{"compound": "Fe2NbGe", "space_group": "Fm-3m, No. 225", "method": "r²SCAN", "average QTAIM charge of Fe [e]": -0.22, "average QTAIM charge of Nb [e]": 0.93, "average QTAIM charge of Ge [e]": -0.48}
{"compound": "Ca6Au2Sn7", "space_group": "C2/m, No. 12", "method": "r²SCAN", "average QTAIM charge of Ca [e]": 1.39, "average QTAIM charge of Au [e]": -1.23, "average QTAIM charge of Sn [e]": -0.84}
{"compound": "BiAuBr6", "space_group": "P-1, No. 2", "method": "r²SCAN+rVV10", "average QTAIM charge of Bi [e]": 1.54, "average QTAIM charge of Au [e]": 0.54, "average QTAIM charge of Br [e]": -0.35}
{"compound": "RbCeSn2Cl8", "space_group": "C2/m, No. 12", "method": "r²SCAN+U", "average QTAIM charge of Rb [e]": 0.88, "average QTAIM charge of Ce [e]": 2.12, "average QTAIM charge of Sn [e]": 1.35, "average QTAIM charge of Cl [e]": -0.71}
{"compound": "Ni2FeSbO6", "space_group": "R3", "method": "r²SCAN+U", "average QTAIM charge of Ni [e]": 1.33, "average QTAIM charge of Fe [e]": 1.96, "average QTAIM charge of Sb [e]": 3.03, "average QTAIM charge of O [e]": -1.27}
{"compound": "Th2BeSiC", "space_group": "P2_1/m, No. 11", "method": "r²SCAN", "average QTAIM charge of Th [e]": 1.75, "average QTAIM charge of Be [e]": 1.29, "average QTAIM charge of Si [e]": -2.34, "average QTAIM charge of C [e]": -2.44}
{"compound": "Ca4Rh", "space_group": "Pm-3m, No. 221", "method": "r²SCAN", "average QTAIM charge of Ca [e]": 0.92, "average QTAIM charge of Rh [e]": -3.68}
{"compound": "MnFe2Zn", "space_group": "P4/mmm, No. 123", "method": "r²SCAN", "average QTAIM charge of Mn [e]": 0.22, "average QTAIM charge of Fe [e]": -0.05, "average QTAIM charge of Zn [e]": -0.13}
{"compound": "Mg2PdCuGa4", "space_group": "Amm2, No. 38", "method": "r²SCAN", "average QTAIM charge of Mg [e]": 1.60, "average QTAIM charge of Pd [e]": -1.43, "average QTAIM charge of Cu [e]": -0.90, "average QTAIM charge of Ga [e]": -0.22}
{"compound": "HfNbBi", "space_group": "C2/m, No. 12", "method": "r²SCAN", "average QTAIM charge of Hf [e]": 0.90, "average QTAIM charge of Nb [e]": -0.02, "average QTAIM charge of Bi [e]": -0.88}
{"compound": "Ti4CN3", "space_group": "Pm-3m", "method": "r²SCAN", "average QTAIM charge of Ti [e]": 1.83, "average QTAIM charge of C [e]": -1.92, "average QTAIM charge of N [e]": -1.81}
{"compound": "NaTl3Mn2Br9", "space_group": "P-3m1, No. 164", "method": "r²SCAN+U+rVV10", "average QTAIM charge of Na [e]": 0.86, "average QTAIM charge of Tl [e]": 0.77, "average QTAIM charge of Mn [e]": 1.40, "average QTAIM charge of Br [e]": -0.66}
{"compound": "TaRuS4", "space_group": "Pmn2_1, No. 31", "method": "r²SCAN+rVV10", "average QTAIM charge of Ru [e]": 0.69, "average QTAIM charge of Ta [e]": 2.06, "average QTAIM charge of S [e]": -0.69}
{"compound": "C14H12O4S", "space_group": "Cc, No. 9", "method": "r²SCAN+rVV10", "average QTAIM charge of C [e]": 0.07, "average QTAIM charge of H [e]": 0.08, "average QTAIM charge of O [e]": -1.30, "average QTAIM charge of S [e]": 3.20}
{"compound": "K2AgGeCl5", "space_group": "Cmc2_1, No. 36", "method": "r²SCAN+rVV10", "average QTAIM charge of K [e]": 0.87, "average QTAIM charge of Ag [e]": 0.59, "average QTAIM charge of Ge [e]": 1.15, "average QTAIM charge of Cl [e]": -0.69}
{"compound": "SrIrV2O8", "space_group": "P-3m1, No. 164", "method": "r²SCAN", "average QTAIM charge of Sr [e]": 1.71, "average QTAIM charge of Ir [e]": 2.04, "average QTAIM charge of V [e]": 2.25, "average QTAIM charge of O [e]": -1.03}
{"compound": "Cs2Cu3MnF12", "space_group": "R-3m, No. 166", "method": "r²SCAN+U", "average QTAIM charge of Cs [e]": 0.95, "average QTAIM charge of Cu [e]": 1.46, "average QTAIM charge of Mn [e]": 2.26, "average QTAIM charge of F [e]": -0.71}
{"compound": "YMgNi2", "space_group": "Amm2", "method": "r²SCAN", "average QTAIM charge of Y [e]": 1.54, "average QTAIM charge of Mg [e]": 1.47, "average QTAIM charge of Ni [e]": -1.51}
{"compound": "Cs3Co2F9", "space_group": "C2/c, No. 15", "method": "r²SCAN+U", "average QTAIM charge of Cs [e]": 0.94, "average QTAIM charge of Co [e]": 1.95, "average QTAIM charge of F [e]": -0.74}
{"compound": "Cu2GeSe3", "space_group": "P31m", "method": "r²SCAN", "average QTAIM charge of Cu [e]": 0.44, "average QTAIM charge of Ge [e]": 0.84, "average QTAIM charge of Se [e]": -0.57}
{"compound": "Mg2RhCu3", "space_group": "R-3m", "method": "r²SCAN", "average QTAIM charge of Mg [e]": 1.57, "average QTAIM charge of Rh [e]": -1.72, "average QTAIM charge of Cu [e]": -0.47}
{"compound": "CsSbBr6", "space_group": "C2/m, No. 12", "method": "r²SCAN+rVV10", "average QTAIM charge of Cs [e]": 0.88, "average QTAIM charge of Sb [e]": 1.84, "average QTAIM charge of Br [e]": -0.45}
{"compound": "NaEuAlH6", "space_group": "F-43m, No. 216", "method": "r²SCAN", "average QTAIM charge of Na [e]": 0.87, "average QTAIM charge of Eu [e]": 1.45, "average QTAIM charge of Al [e]": 2.35, "average QTAIM charge of H [e]": -0.78}
{"compound": "Hf2Mn", "space_group": "Fd-3m", "method": "r²SCAN", "average QTAIM charge of Hf [e]": 0.69, "average QTAIM charge of Mn [e]": -1.38}
{"compound": "Cs4RbCd3F12", "space_group": "Im-3m, No. 229", "method": "r²SCAN", "average QTAIM charge of Cs [e]": 0.92, "average QTAIM charge of Rb [e]": 0.90, "average QTAIM charge of Cd [e]": 1.54, "average QTAIM charge of F [e]": -0.77}
{"compound": "Rh2HfGe", "space_group": "Cmcm, No. 63", "method": "r²SCAN", "average QTAIM charge of Rh [e]": -0.91, "average QTAIM charge of Hf [e]": 1.77, "average QTAIM charge of Ge [e]": 0.04}
{"compound": "BaZnGa6", "space_group": "P4/mmm, No. 123", "method": "r²SCAN", "average QTAIM charge of Ba [e]": 1.19, "average QTAIM charge of Zn [e]": -0.15, "average QTAIM charge of Ga [e]": -0.17}
{"compound": "Ca5Mg4Ga", "space_group": "P4/mmm, No. 123", "method": "r²SCAN", "average QTAIM charge of Ca [e]": 1.22, "average QTAIM charge of Mg [e]": -1.10, "average QTAIM charge of Ga [e]": -1.71}
{"compound": "YTa6Sn6", "space_group": "P6/mmm, No. 191", "method": "r²SCAN", "average QTAIM charge of Y [e]": 1.61, "average QTAIM charge of Ta [e]": 0.41, "average QTAIM charge of Sn [e]": -0.68}
{"compound": "C16H13N3O4", "space_group": "P-1", "method": "r²SCAN+rVV10", "average QTAIM charge of C [e]": 0.25, "average QTAIM charge of H [e]": 0.13, "average QTAIM charge of O [e]": -0.85, "average QTAIM charge of N [e]": -0.77}
{"compound": "Ti12CuGa3", "space_group": "P4/mmm", "method": "r²SCAN", "average QTAIM charge of Ti [e]": 0.58, "average QTAIM charge of Cu [e]": -1.80, "average QTAIM charge of Ga [e]": -1.71}
{"compound": "Sc5Mg4Ga", "space_group": "P4/mmm, No. 123", "method": "r²SCAN", "average QTAIM charge of Sc [e]": 1.01, "average QTAIM charge of Mg [e]": -0.75, "average QTAIM charge of Ga [e]": -2.05}